Calculated properties

With BEEF-vdW, on RPBE's structures, we obtain for a (10$\bar{1}$2)-oriented TiCuSn surface in P6$_3$mc (slab: large) an adsorption energy of H by BEEF-vdW of -0.44 eV.

Calculations on a (001)-oriented Ti$_3$W$_2$SbAs$_9$ surface in C2/m (slab: large) with BEEF-vdW, on RPBE's structures yield an adsorption energy of H by BEEF-vdW of 0.19 eV, an adsorption energy of CO by BEEF-vdW of -0.73 eV and an adsorption energy of H less that of CO by BEEF-vdW of 0.93 eV.

Calculations on a (130)-oriented MgIr$_3$B$_4$ surface in Cmcm with BEEF-vdW, on RPBE's structures yield an adsorption energy of H by BEEF-vdW of -0.57 eV.

With BEEF-vdW, on RPBE's structures, we obtain for a (010)-oriented ScTa$_2$C$_3$ surface in Immm (slab: large) an adsorption energy of H by BEEF-vdW of -0.19 eV.

Calculations on a (001)-oriented CaAgTlIn surface in Pmma with BEEF-vdW, on RPBE's structures (remark: relaxed again to a volume 9% larger than its try's) yield an adsorption energy of H by BEEF-vdW of 0.40 eV, an adsorption energy of CO by BEEF-vdW of -0.58 eV and an adsorption energy of H less that of CO by BEEF-vdW of 0.98 eV.

With BEEF-vdW, on RPBE's structures, we obtain for a (001)-oriented Zr$_{28}$Ti$_8$In$_9$Pb$_4$C$_{20}$Bi$_7$Te surface in Cm (slab: large) an adsorption energy of H by BEEF-vdW of 0.01 eV, an adsorption energy of OH by BEEF-vdW of 0.52 eV and an adsorption energy of H less that of OH by BEEF-vdW of -0.51 eV.

With BEEF-vdW, on RPBE's structures, we obtain for a (010)-oriented ZrGa$_2$Ge surface in Cmcm (slab: large) an adsorption energy of H by BEEF-vdW of 0.03 eV, an adsorption energy of OH by BEEF-vdW of -0.24 eV and an adsorption energy of H less that of OH by BEEF-vdW of 0.27 eV.

Calculations on a (001)-oriented Sc$_2$ZrRu$_2$Ag$_2$ surface in I4/mmm (slab: large) with BEEF-vdW, on RPBE's structures yield an adsorption energy of H by BEEF-vdW of 0.17 eV, an adsorption energy of CO by BEEF-vdW of -0.05 eV and an adsorption energy of H less that of CO by BEEF-vdW of 0.22 eV.